Computed values

Compound  Space group  Case  Theory  Remark  Transverse orbital magnetoresistance ratio averaged over three axes for field times mean free path of 100 T nm [%]  Transverse orbital magnetoresistance ratio averaged over three axes for field times mean free path of 1000 T nm [%]  Longitudinal orbital MR (three-axis average, field × mean free path = 100 T nm) [%]  Longitudinal orbital MR (three-axis average, field × mean free path = 1000 T nm) [%]
rhombohedral NaCu4Sb2  R-3m  cell and coordinates from the r²SCAN meta-GGA  PBEsol + Boltzmann transport with a constant mean free path  not checked against measurements  2.1  60  1.4  24
Ti2Ni-type Hf2Co  -  cell and coordinates from the r²SCAN meta-GGA  LAK + Boltzmann transport with a constant mean free path  not checked against measurements  1.9  49  0.32  3.5
rock salt YAs  Fm-3m  cell and coordinates from the r²SCAN meta-GGA  LAK + Boltzmann transport with a constant mean free path  not checked against measurements  3.3  160  0.27  2.0
tetragonal BaGa4  I4/mmm  cell and coordinates from the r²SCAN meta-GGA  LAK + Boltzmann transport with a constant mean free path  not checked against measurements  4.9  73  3.0  30
tetragonal Ca2Cu6P5  I4/mmm  cell and coordinates from the r²SCAN meta-GGA  PBEsol + Boltzmann transport with a constant mean free path  not checked against measurements  3.6  80  0.87  17
α-W  -  cell and coordinates from the r²SCAN meta-GGA  r²SCAN + Boltzmann transport with a constant mean free path  not checked against measurements  0.96  33  0.049  0.72
CaPd3O4  Pm-3n  r2SCAN structure  PBEsol + Boltzmann transport with a constant mean free path  not checked against measurements; it has a gap, or nearly one, in some functional, so may be no metal  3.7  140  1.3  22
tetragonal Pt3Al  P4/mbm  cell and coordinates from the r²SCAN meta-GGA  LAK + Boltzmann transport with a constant mean free path  not checked against measurements  2.7  56  1.5  23
ScNi2In  Fm-3m  r2SCAN structure  r²SCAN+SOC + Boltzmann transport with a constant mean free path  not checked against measurements  0.80  26  0.26  7.5
hexagonal LaMgAg  P-62m  cell and coordinates from the r²SCAN meta-GGA  PBEsol + Boltzmann transport with a constant mean free path  not checked against measurements  2.2  65  1.3  23
tetragonal TaRu  P4/mmm  cell and coordinates from the r²SCAN meta-GGA  PBEsol + Boltzmann transport with a constant mean free path  not checked against measurements; the lattice has imaginary phonons at 295 K in one or more functionals  0.52  20  0.23  7.5
beta-Sr2GeN2  -  crystal structure from r²SCAN, cell edges a, b, c in order of increasing length  HSE06 + Boltzmann transport with a constant mean free path  not checked against measurements; its Fermi surface is small, so slight doping could change this greatly; this method found a gap on its coarse mesh, which may be false  9.6  240  5.1  20
tetragonal LuNi2B2C  I4/mmm  cell and coordinates from the r²SCAN meta-GGA  HSE06 + Boltzmann transport with a constant mean free path  not checked against measurements  1.2  28  0.56  15
cubic Li2PdAl  F-43m  cell and coordinates from the r²SCAN meta-GGA  r²SCAN + Boltzmann transport with a constant mean free path  not checked against measurements  0.44  18  0.18  6.1
hexagonal LaZnGa  P6_3/mmc  cell and coordinates from the r²SCAN meta-GGA  r²SCAN+SOC + Boltzmann transport with a constant mean free path  not checked against measurements  2.0  63  0.66  12
cubic LiRuIn2  Fm-3m  cell and coordinates from the r²SCAN meta-GGA  HSE06 + Boltzmann transport with a constant mean free path  not checked against measurements  0.38  16  0.22  7.8
monoclinic Hf4CuSi4  C2/m  relaxed using the r2SCAN functional, b the shortest axis and a the longest  r²SCAN+SOC + Boltzmann transport with a constant mean free path  not checked against measurements  1.3  44  0.79  25
BaMg2Ge2  I4/mmm  r2SCAN structure  LAK + Boltzmann transport with a constant mean free path  not checked against measurements  3.4  130  0.90  6.9
tetragonal Ta2Co  I4/mcm  cell and coordinates from the r²SCAN meta-GGA  HSE06 + Boltzmann transport with a constant mean free path  not checked against measurements  2.3  55  1.2  25
RbGa7  R-3m  r2SCAN structure  LAK + Boltzmann transport with a constant mean free path  not checked against measurements  2.9  91  2.0  38
tetragonal Sc2Au2Sn  P4/mbm  cell and coordinates from the r²SCAN meta-GGA  r²SCAN + Boltzmann transport with a constant mean free path  not checked against measurements  1.2  41  0.67  13
Au3Zn  Cmce  r2SCAN structure, axes c < b < a  PBEsol + Boltzmann transport with a constant mean free path  not checked against measurements  6.0  110  2.9  41
La2Ru3Ge5  Ibam  r2SCAN structure, axes c < a < b  r²SCAN + Boltzmann transport with a constant mean free path  not checked against measurements  6.6  160  2.8  30
hexagonal K2Ni12As7  P-6  cell and coordinates from the r²SCAN meta-GGA  r²SCAN + Boltzmann transport with a constant mean free path  not checked against measurements  2.5  78  1.3  26